| Crystal | System | Functional | Remark | Result |
|---|---|---|---|---|
| a-Al$_{2}$O$_{3}$/a-InGaZnO$_{4}$ interface with a nearby oxygen vacancy | 0.4 Å into the amorphous Al2O3 from interface 2, total charge +1, reaction: H in the O vacancy → the vacancy + H on a nearby anion | HSE06 hybrid DFT | one path at one site in one model; the products have a lower arrangement; not checked against measurements | reverse barrier 0.60 eV; reaction energy ΔE$_{r}$ (E$_{FS}$ − E$_{IS}$) 0.93 eV |
| a-HfO$_{2}$/a-InGaZn$_{4}$O$_{7}$ interface with a nearby oxygen vacancy | 2.7 Å into the amorphous InGaZn4O7 from interface 1, total charge 0, reaction: the O vacancy + H2 → 2 H on its cations | r2SCAN meta-GGA | one path at one site in one model; may include a change elsewhere in the stack; a lower spin state wasn't relaxed; not checked against measurements | reverse barrier 1.16 eV |
| 2×1-reconstructed Ge(001), otherwise H-terminated | reaction GeH4(g) → GeH3* + H* (dissociative adsorption; GeH3 goes to the Ge atom and H to the Sn atom) at the two atoms of one dimer (bare Ge and bare Sn), 2.56 nm² cell | HSE06-D3(BJ)//r2SCAN+rVV10 with a ωB97M-V cluster correction | r2SCAN+rVV10 missed its lab check on barriers; other bonds change too; the product isn't quite the equation's | reverse barrier 1.03 eV |
| (2×1) Si(100) with H on every dimer atom, one each | etch step (*Ge)(*Si)(*SiH)SiF + HF(g) + H2O(g) → (*Si)(*SiH)SiF2 + *GeH + H2O(g) (HF breaking the Si-Ge back bond, with H2O as the proton's relay; Ge in place of one of the site's Si neighbours), 1.18 nm² cell | rev-vdW-DF2//r2SCAN+rVV10 | r2SCAN+rVV10 missed its lab check on barriers; a higher saddle may lie on the way; the saddle covers only a later part of the step; the saddle covers only part of the step | energy barrier of the back reaction from the adsorbed products 1.15 eV |